α-cristobalite SiO₂(101) slab terminated by 4.9 single Si–OH groups per nm² of surface, etch step (*O)3HfF + HF(g) → (*O)2HfF2···*OH (HF adding across the Hf-O back bond; Hf in place of the reacting Si atom), lateral cell size: 1.63 nm² by r2SCAN+rVV10 (remark: charges from the smooth valence density) → net Bader charge on the atoms originating from the gas at the transition state -0.04 e, net Bader charge on the atoms originating from the gas, with the products adsorbed -0.03 e